DFT results

## SnTc$_{2}$Br$_{6}$ (P3, No. 143)
r²SCAN results
energy of formation: -0.37 eV/atom

## body-centered cubic sodium, no spin
r²SCAN results
energy of formation: 0.00 eV/atom

## Ga2AlRhO6 (P21/m)
HSE results
energy of formation: -1.98 eV/atom

## MgSi$_{4}$C$_{4}$O (P3m1, No. 156)
r²SCAN+rVV10 results
energy of formation: -0.81 eV/atom